Simulation summary

1. Hf4ON in P21/c: r2SCAN coherence length without defects in r2SCAN 905 nm, London penetration depth without defects in r2SCAN 73 nm, product of λ and the phonons' mean square energy in r2SCAN 369 meV², logarithmic mean energy of the phonons that couple in r2SCAN 20.0 meV
2. GaAl3O6 in R-3: HSE06, on the structure from r²SCAN electronic permittivity in HSE06 3.23
3. Al4Sb3As in P-43m: r²SCAN+rVV10 net moment 0.00 μB per atom
4. BaCeN2 in P63/mmc: r2SCAN energy of formation -1.28 eV per atom